{"formula": "oxygen vacancy near the GeO2/Ge(110) interface", "case": "distance to interface 1 = 0.3 Å, in a-GeO2, Ge coordination number 2", "xc": "HSE06 hybrid DFT", "remark": "one site in one model; shallow levels aren't counted", "stable charge across the gap of Ge [e]": 0.00}